Calculated properties

In impurity at the Σ5 (310)[001] symmetric tilt grain boundary in face-centered cubic Cu, one segregated atom for every 0.81 nm² of boundary / r2SCAN meta-GGA (remark: not checked against measurements) / free-surface segregation energy from a substitutional site in bulk Cu (negative if bound) (solute at its most stable site on either fracture surface): -1.33 eV